Computed values

r²SCAN gives Mg5Ga [Amm2] an intensity reflection coefficient at 450 nm of 88 %, an intensity reflection coefficient at 550 nm of 88 %, an intensity reflection coefficient at 633 nm of 87 % and an intensity reflection coefficient at 650 nm of 87 %.

r²SCAN predicts that YPt₂In [Amm2] has a number of electrons in occupied 5p states per In atom of 2.1 and an In 5p-band center vs. E_F (occupied states) of -3.43 eV.

r²SCAN gives Pd₃Pt₅ [P4/mmm] an intensity reflection coefficient at 450 nm of 70 %, an intensity reflection coefficient at 550 nm of 76 %, an intensity reflection coefficient at 633 nm of 78 % and an intensity reflection coefficient at 650 nm of 79 %.

r²SCAN predicts that TaMoPt₂ [Pmm2] has an elastic constant C44 of 138 GPa, an elastic constant C55 of 120 GPa and an elastic constant C66 of 129 GPa.